Calculated properties

r²SCAN run on Cs3PoF8 (I-42m, #121) finished: energy of formation = -2.60 eV/atom
r²SCAN run on BaPd2Sn3 (C2/m, #12) finished: states at the Fermi level per eV per atom of its element (Ba 5d) = 0.42, states at the Fermi level per eV per atom of its element (Pd 4d) = 0.22, states at the Fermi level per eV per atom of its element (Sn 5s) = 0.070, states at the Fermi level per eV per atom of its element (Sn 5p) = 0.39
r²SCAN run on Ti2GeSi3 (C2221, #20) finished: interband ε2 (3 eV) = 19, interband ε2 (5 eV) = 20
r2SCAN+rVV10 run on Sr2MnSb2 (Pnma, #62) finished: energy of formation = -1.02 eV/atom
r2SCAN+rVV10 run on MgPb2As2 (Cmc21) finished: nearest neighbours (Mg–As) = 2.61 Å, nearest neighbours (Pb–As) = 2.87 Å
r2SCAN+U run on Ca2ZrMoO6 (P-1, #2) finished: net moment = 0.00 μB/atom
r2SCAN+rVV10 shifted to the HSE06 gap run on Cu2Ga2Se7Cl8 (C2/c, #15) finished: refractive index at long wavelengths = 2.11, electronic permittivity = 4.46, refractive index at 589 nm = 2.25, birefringence at long wavelengths = 0.150, birefringence at 589 nm = 0.235, onset of direct absorption at 1 per μm = 2.75 eV
r²SCAN run on CaS3O10 (P21/c, #14) finished: calculated band gap = 5.98 eV
HSE06 run on KNa2UBr6 (R3) finished: calculated band gap = 3.19 eV
HSE06 run on Ir2Te3 (R-3c, #167) finished: calculated least direct gap = 0.58 eV, calculated band gap with spin-orbit coupling = 0.00 eV
r²SCAN run on Li2RhF6 (lithium hexafluororhodate(IV)) (P42/mnm, #136) finished: Curie Weiss temperature = -0.64 K
r²SCAN run on Hf2TaAl (P4/mmm, #123) finished: unscreened plasma energy of free electrons = 4.00 eV, least unscreened plasma energy over polarisations = 3.65 eV, lowest plasmon = 17.39 eV, sunlight absorbed by an opaque piece = 41 %, daylight through a 10 nm film = 20 %, width of hyperbolic range = 0.00 eV